Relaxed structures from a DFT study of an O vacancy near the interface of orthorhombic HfO2(100) on amorphous SiO2

They can include metastable forms and reference structures, such as a clean host or a free molecule. Learned potentials proposed many of the starting structures, and made any amorphous part.

A periodic cell (Hf100O347Si74, charge -2), relaxed in HSE06:
521
Lattice="11.312 11.2991 0 -11.2096 11.2991 0 0 0 25.829" pbc="T T T"
O -1.622 7.97 0.015
O -0.099 10.207 0.039
O -1.555 19.275 0.011
O -0.049 21.517 0.009
O 6.759 12.378 0.143
O 2.923 17.307 0.148
O 2.885 5.999 0.175
O -6.328 7.642 0.225
O 4.945 7.62 0.223
O -4.516 12.381 0.166
O 0.346 6.77 0.314
O 7.243 8.848 0.258
O -4.031 8.861 0.289
O -1.946 13.196 0.293
O 9.318 13.226 0.278
O 0.391 18.061 0.33
O -8.824 10.927 0.383
O 2.443 10.911 0.388
O -6.345 15.421 0.41
O 4.913 15.456 0.423
Hf -8.84 13.154 0.939
Hf -2.184 4.117 0.968
Hf 1.089 4.958 0.967
Hf 2.436 13.126 0.957
Hf -2.137 15.417 0.952
Hf 1.147 16.266 0.982
Hf -7.717 9.321 1.143
Hf 3.551 9.285 1.095
Hf -0.014 8.562 1.202
Hf 0.054 19.886 1.19
Hf 4.635 5.834 1.315
Hf -4.482 10.705 1.317
Hf 6.806 10.686 1.258
Hf 4.657 17.184 1.298
Hf -3.08 7.381 1.41
Hf -0.803 11.901 1.442
Hf 10.455 11.909 1.41
Hf -5.335 14.083 1.384
Hf 5.921 14.102 1.356
Hf -3.005 18.693 1.406
O 8.754 10.709 1.736
O -2.52 10.713 1.77
O 4.265 12.91 1.784
O -0.348 14.99 1.841
O -0.394 3.713 1.858
O -4.711 6.178 1.873
O 1.853 8.431 1.893
O -7.045 12.933 1.853
O -4.64 17.512 1.869
O 1.91 19.671 1.872
O 0.902 1.11 2.39
O 2.026 3.419 2.38
O -5.958 10.042 2.434
O 5.307 10.064 2.39
O 0.983 12.377 2.443
O -3.54 14.624 2.404
O 7.707 14.626 2.414
O 2.05 14.669 2.443
O -2.412 5.586 2.582
O -1.381 7.891 2.555
O 4.154 7.89 2.645
O 3.22 16.843 2.631
O -2.349 16.896 2.572
O -1.312 19.211 2.556
O -0.199 21.506 2.644
O 3.217 5.573 2.68
O -7.104 7.845 2.656
O -0.275 10.182 2.672
O -4.797 12.346 2.741
O 6.509 12.318 2.714
O 0.72 6.128 2.93
O 0.758 17.392 2.946
O -3.79 8.624 3.001
O 7.485 8.665 2.974
O -8.257 10.56 2.955
O 3.016 10.686 3.022
O 5.328 15.307 3.028
O -5.906 15.401 2.971
O -1.508 1.623 3.087
O -1.449 12.916 3.108
Hf 0.331 2.807 3.598
Hf -4.238 5.099 3.644
Hf 2.424 7.287 3.608
Hf 4.645 11.816 3.598
Hf 0.287 14.13 3.612
Hf -4.167 16.41 3.64
Hf 2.453 18.591 3.611
Hf -2.026 9.639 3.714
Hf 9.274 9.674 3.704
Hf -6.816 11.883 3.664
Hf 3.476 4.044 4.048
Hf -0.985 6.251 4.018
Hf -5.651 8.584 3.973
Hf 5.648 8.57 3.95
Hf 1.257 10.824 3.973
Hf -9.958 10.913 3.969
Hf -3.319 13.083 4.015
Hf 7.982 13.103 4.009
Hf 3.457 15.35 4.004
Hf -0.947 17.572 4.02
O -0.925 4.206 4.524
O -5.46 6.495 4.484
O 5.837 6.547 4.473
O 1.245 8.743 4.5
O -3.182 11.025 4.53
O 8.064 11.053 4.512
O 3.534 13.263 4.461
O -0.916 15.519 4.516
O 1.287 20.022 4.481
O -6.26 10.341 5.048
O 5.051 10.327 5.01
O 0.562 12.571 5.008
O -3.947 14.842 5.001
O 7.317 14.856 5.042
O -1.683 19.373 5.041
O 0.38 1.303 5.061
O 2.727 5.814 5.124
O -1.733 8.059 5.051
O 2.787 17.089 5.103
O 1.742 3.501 5.171
O -2.819 5.79 5.2
O -7.336 8.035 5.246
O 3.921 8.077 5.229
O 1.712 14.826 5.214
O -2.779 17.1 5.206
O -0.542 21.636 5.231
O -0.584 10.323 5.252
O 6.2 12.596 5.3
O -4.946 12.538 5.365
O 0.172 6.502 5.727
O -4.356 8.774 5.683
O 6.923 8.804 5.683
O 2.456 11.048 5.71
O -2.068 13.314 5.739
O 4.7 15.539 5.713
O -6.503 15.685 5.698
O 0.216 17.801 5.725
O -8.899 10.909 5.788
O 9.135 13.31 5.77
Hf -8.867 12.977 6.038
Hf 0.139 19.905 6.22
Hf -2.18 4.051 6.266
Hf 4.555 6.373 6.26
Hf 0.076 8.58 6.253
Hf -4.438 10.817 6.291
Hf 6.836 10.856 6.255
Hf 2.34 13.087 6.259
Hf -2.187 15.342 6.277
Hf 4.6 17.604 6.258
Hf -5.556 14.094 6.546
Hf -3.178 7.383 6.579
Hf -7.624 9.598 6.628
Hf 3.641 9.655 6.598
Hf -0.898 11.917 6.588
Hf 10.396 11.938 6.605
Hf 5.889 14.166 6.641
Hf 1.389 16.402 6.643
Hf -3.124 18.701 6.577
Hf 1.377 5.092 6.653
O -4.867 6.193 7.106
O 1.914 8.541 7.132
O -4.818 17.552 7.117
O 1.96 19.741 7.12
O -0.363 3.957 7.156
O -2.621 10.785 7.175
O 8.639 10.784 7.162
O -7.156 12.945 7.21
O 4.159 13.039 7.179
O -0.336 15.248 7.157
O 0.859 1.148 7.598
O -1.405 7.927 7.629
O 5.397 10.217 7.632
O 0.866 12.426 7.571
O -1.344 19.226 7.622
O 3.154 5.679 7.675
O -5.864 10.166 7.673
O -3.651 14.706 7.668
O 7.656 14.729 7.702
O 3.183 16.917 7.674
O -2.515 5.661 7.815
O 4.26 7.975 7.845
O -0.268 10.163 7.801
O -2.481 16.952 7.811
O -0.2 21.47 7.779
O -6.998 7.909 7.851
O 6.55 12.461 7.941
O 2.02 14.662 7.909
O 1.963 3.464 7.963
O -4.75 12.422 7.978
O 0.768 6.259 8.323
O -3.762 8.516 8.329
O 7.505 8.537 8.328
O -1.52 1.744 8.414
O -8.183 10.695 8.41
O 3.067 10.791 8.359
O -1.487 13.035 8.412
O -6.013 15.221 8.383
O 5.287 15.237 8.413
O 0.807 17.503 8.351
Hf 9.202 9.698 8.838
Hf -4.321 16.461 8.843
Hf 0.212 2.86 8.908
Hf -4.338 5.19 8.881
Hf 2.499 7.401 8.851
Hf -2.071 9.69 8.859
Hf 4.776 11.938 8.925
Hf 0.214 14.164 8.91
Hf 2.529 18.683 8.852
Hf -6.51 11.909 8.953
Hf -10.046 10.807 9.111
Hf 1.215 10.777 9.12
Hf -1.085 6.387 9.156
Hf -1.058 17.689 9.152
Hf 3.407 4.019 9.328
Hf -5.586 8.66 9.281
Hf 5.688 8.666 9.268
Hf -3.347 13.212 9.291
Hf 7.958 13.213 9.315
Hf 3.458 15.313 9.315
O 1.214 8.732 9.65
O 1.255 20.029 9.632
O -5.58 6.566 9.681
O 5.665 6.565 9.668
O -0.972 4.329 9.813
O -0.939 15.624 9.811
O 8.242 11.213 9.939
O -3.017 11.21 9.955
O -7.699 13.243 9.988
O 3.567 13.246 9.968
O 0.611 1.22 10.113
O 0.68 12.511 10.076
O 2.717 5.815 10.239
O -1.694 8.128 10.216
O 5.149 10.431 10.219
O 2.772 17.098 10.236
O -1.653 19.432 10.209
O -0.595 10.335 10.33
O -6.135 10.409 10.271
O -0.543 21.637 10.315
O -2.878 5.946 10.37
O -3.952 14.989 10.37
O 7.326 14.997 10.385
O -2.842 17.241 10.361
O -7.394 8.15 10.517
O 3.872 8.168 10.52
O 1.6 3.52 10.634
O -5.057 12.737 10.611
O 6.211 12.749 10.59
O 1.641 14.821 10.597
O -4.28 8.914 10.949
O 0.007 6.541 10.997
O 6.967 8.916 10.952
O -6.571 15.589 11.045
O 4.681 15.579 11.031
O 0.051 17.841 10.989
O -2.157 2.2 11.131
O -9.012 10.817 11.103
O 2.259 10.812 11.095
O -2.117 13.498 11.126
Hf 4.449 6.375 11.409
Hf 0.124 8.633 11.41
Hf -2.215 15.549 11.449
Hf 4.496 17.666 11.413
Hf 0.178 19.933 11.394
Hf -2.244 4.255 11.457
Hf -9.052 12.849 11.496
Hf 2.209 12.846 11.474
Hf -4.553 10.921 11.647
Hf 6.715 10.925 11.63
Hf -1.286 11.709 11.632
Hf 10.004 11.712 11.634
Hf 1.233 5.249 11.825
Hf -3.054 7.525 11.812
Hf 1.272 16.546 11.814
Hf -3.004 18.824 11.802
O -4.895 6.321 12.139
Hf -5.324 14.329 12.072
Hf 5.946 14.338 12.067
O -4.844 17.636 12.134
O 1.81 8.216 12.289
Hf -7.917 9.47 12.252
Hf 3.34 9.464 12.268
O 1.864 19.517 12.273
O -0.45 3.981 12.5
O -0.406 15.276 12.486
O 0.272 1.477 12.61
O -2.826 11.046 12.576
O 8.442 11.052 12.555
O 0.323 12.775 12.576
O 3.008 5.789 12.805
O 3.048 17.083 12.797
O -1.393 8.155 12.862
O -0.306 10.29 12.897
O -7.749 12.3 12.942
O 3.51 12.31 12.929
O -2.449 17.078 12.947
O -1.342 19.454 12.85
O -0.251 21.585 12.889
O -2.495 5.779 12.955
O 5.16 10.359 13.039
O -6.653 7.698 13.14
O 4.608 7.712 13.141
O -6.098 10.348 13.058
O -5.133 12.555 13.109
O 6.129 12.561 13.092
O 1.937 14.566 13.232
O -3.763 15.084 13.19
O 7.507 15.081 13.197
O 1.889 3.27 13.253
Si 0.277 2.87 13.398
Si 0.325 14.161 13.377
Si -5.173 7.189 13.545
Si 6.09 7.202 13.542
O -3.984 8.228 13.526
O 7.282 8.236 13.523
O -6.676 14.702 13.565
O 4.586 14.709 13.556
Si 4.827 11.813 13.735
O 0.845 17.129 13.742
O 0.804 5.831 13.754
Si -6.434 11.802 13.75
Si -0.949 9.262 13.983
Si -0.898 20.556 13.973
Si -3.458 5.129 14.107
O -8.532 9.84 14.14
Si -3.412 16.433 14.1
O 2.729 9.845 14.154
Si 2.281 6.108 14.289
Si 3.208 14.798 14.342
Si 2.322 17.404 14.28
Si 3.161 3.501 14.358
O -4.791 5.975 14.594
O -4.743 17.281 14.588
O 0.319 8.72 14.811
O -0.214 13.971 14.84
O 0.368 20.014 14.802
O -0.268 2.694 14.86
Si 1.896 8.91 15.145
O -2.074 9.596 15.101
O 9.186 9.596 15.091
O 2.932 16.171 15.14
Si 1.946 20.207 15.133
O 2.894 4.877 15.152
O 2.543 7.421 15.167
O 2.587 18.715 15.159
O -6.459 11.967 15.381
O 4.805 11.978 15.367
O 2.893 13.643 15.441
O -2.527 16.273 15.443
O -2.573 4.975 15.451
O -8.366 13.644 15.455
O -10.834 11.602 15.953
O 0.437 11.596 15.962
Si -0.238 1.769 16.177
Si -0.18 13.063 16.17
Si -7.121 13.122 16.332
Si 4.136 13.126 16.325
O -1.775 7.347 16.424
O -1.725 18.646 16.41
O -6.177 14.449 16.499
O 5.076 14.455 16.5
Si -2.064 8.937 16.592
O -1.73 12.86 16.582
O 9.523 12.865 16.583
Si -2.014 20.236 16.582
Si -1.88 5.762 16.691
O -9.442 9.518 16.657
O 1.821 9.513 16.671
Si -1.828 17.062 16.679
O -0.486 5.015 17.042
O -0.432 16.314 17.024
Si 0.588 10.452 17.122
Si 0.635 21.753 17.109
O 0.542 2.628 17.302
O 0.6 13.932 17.287
O -3.741 14.38 17.268
O 7.51 14.383 17.273
O 7.774 9.146 17.392
O -3.487 9.151 17.395
O -0.823 9.657 17.369
O -0.773 20.955 17.358
Si -5.198 14.888 17.703
Si 6.052 14.89 17.707
O -7.54 12.692 17.844
O 3.715 12.697 17.838
Si -2.551 13.472 17.824
Si 8.701 13.474 17.825
Si -0.223 3.808 18.102
O -2.669 5.563 18.072
Si -0.165 15.111 18.088
O -5.142 16.461 18.108
O 6.109 16.463 18.114
O -2.609 16.865 18.065
O -10.35 11.28 18.466
O 0.917 11.276 18.481
O -1.579 3.098 18.674
O -3.191 12.267 18.669
O 8.06 12.262 18.662
O -1.517 14.4 18.666
Si -4.201 8.91 18.857
Si 7.062 8.906 18.856
Si -3.959 5.808 18.97
O -5.667 14.062 19.006
O 5.582 14.064 19.009
Si -3.898 17.104 18.964
O 5.449 9.046 19.151
O -5.814 9.052 19.153
O 0.654 4.311 19.332
O -3.972 7.377 19.255
O 7.294 7.373 19.256
Si -6.966 13.156 19.304
Si 4.282 13.158 19.304
O 0.711 15.617 19.317
O 1.262 6.879 19.671
O 1.32 18.182 19.663
O -3.483 9.935 19.879
O 7.777 9.935 19.877
Si 0.336 10.92 19.945
Si 8.469 11.385 19.949
Si 0.385 22.223 19.931
O -1.213 11.246 20.017
O 10.045 11.247 20.011
Si -2.789 11.385 19.954
O 0.595 20.646 20.044
O 0.541 9.342 20.062
O 4.744 11.849 20.102
O -6.496 11.851 20.102
O -7.922 13.965 20.348
O -3.827 5.073 20.393
Si 1.157 5.418 20.36
O -8.185 8.701 20.386
O 3.075 8.699 20.383
O 3.33 13.966 20.354
O -3.761 16.36 20.383
Si 1.205 16.722 20.353
Si 1.591 19.512 20.548
Si 1.541 8.208 20.556
Si -6.58 8.78 20.58
Si 4.68 8.775 20.578
O 2.635 5.091 20.886
O 2.674 16.39 20.895
O -10.223 11.749 21.105
O 1.037 11.743 21.124
O -6.132 15.646 21.188
O 5.115 15.652 21.202
O -6.062 7.444 21.334
O 5.19 7.434 21.328
O -3.222 12.18 21.263
O 8.033 12.191 21.251
Si 3.564 3.898 21.4
Si 3.603 15.198 21.411
O 0.23 16.809 21.645
O 0.194 5.5 21.66
O -6.205 9.922 21.668
O 5.052 9.919 21.665
Si -6.528 11.49 21.683
Si 4.725 11.487 21.683
Si -4.63 15.917 21.667
Si 6.616 15.931 21.678
O 1.067 7.918 22.077
O 1.101 19.227 22.065
O -3.975 14.563 22.227
O 7.271 14.573 22.23
O -7.954 11.749 22.325
O 3.304 11.744 22.34
Si -3.975 12.971 22.415
Si 7.281 12.979 22.405
Si -9.524 11.966 22.531
O -5.472 12.381 22.511
O 5.787 12.381 22.504
Si 1.733 11.96 22.55
O -4.772 5.784 22.814
Si 0.46 6.603 22.827
O -4.708 17.07 22.8
Si 0.499 17.91 22.814
Si -5.803 7.038 22.887
Si 5.462 7.016 22.874
O 3.36 3.662 22.99
O 3.396 14.957 23.002
O 1.385 2.142 23.117
O 1.425 13.433 23.141
O 4.09 6.671 23.63
O -10.017 10.883 23.634
O 4.128 17.999 23.626
O -0.902 6.751 23.67
O -5.104 8.238 23.745
O 6.165 8.214 23.727
O 1.237 10.877 23.655
O -0.858 18.049 23.667
O 1.629 6.207 23.846
O -3.146 12.703 23.777
O 8.121 12.72 23.762
O 1.67 17.521 23.831
Si 2.5 2.848 24.106
Si 2.545 14.143 24.125
Si 2.838 6.938 24.662
Si 2.868 18.269 24.651
O -7.908 13.041 24.938
O 3.347 13.027 24.943
O 2.671 8.466 25.145
O 2.695 19.789 25.145
Si 5.865 8.661 25.236
Si -10.114 11.063 25.223
Si 1.14 11.056 25.244
Si -1.118 6.428 25.263
Si -5.404 8.692 25.255
Si -3.321 13.218 25.273
Si 7.943 13.235 25.257
Si -1.057 17.727 25.263
O 1.855 3.581 25.451
O -0.629 4.787 25.516
O 1.918 14.865 25.489
O -0.57 16.083 25.512
O 5.193 10.085 25.615
O -3.798 14.719 25.615
O 7.451 14.728 25.616
O 0.574 1.231 25.72
O -6.076 10.111 25.652
O -2.662 5.884 25.811
O 0.626 12.519 25.754
O -2.604 17.19 25.805
